Calculated properties

| compound | symmetry | method | formation energy [eV per atom] |
|---|---|---|---|
| Ca2I6InRb | P21/m | r2SCAN+rVV10 | -1.56 |
| CoMnSb | P42/mmc | r2SCAN | -0.09 |
| RbS2Y | R-3m | HSE06 | -2.06 |
| BiVO4 (bismuth vanadate) | Cc | PBE | -1.87 |
| Al9Ni2Si2Zr3 | I4/mmm | r2SCAN | -0.54 |
| B2K3Nb3O12 | P31m | r2SCANh | -2.76 |
| BrI4Rb5 | P-6m2 | r2SCAN+rVV10 | -1.75 |
| GeHf2O6 | C2/c | r2SCAN | -3.14 |